## I₂S₂Zr, 2D sheet
GGA-PBEsol results
EA: 4.6 eV